Simulation summary

Within band alignment (HSE06, as a correction to r²SCAN+rVV10), the (0001) face of ilmenite-type MgSnO$_{3}$ (R$\bar{3}$) (against: InP) is found to have a ΔE$_{c}$ relative to InP (HSE06) of 1.82 eV, a hole barrier height Φ$_{h}$ from InP (HSE06) of 1.33 eV and a lower of the HSE06 electron and hole injection barriers from InP of 1.33 eV.